DFT results

1. Ba5Bi2OS in P4/mmm, no. 123: DFT (PBEsol) (remark: without LO-TO splitting) highest optical phonon frequency at Γ 251 cm-1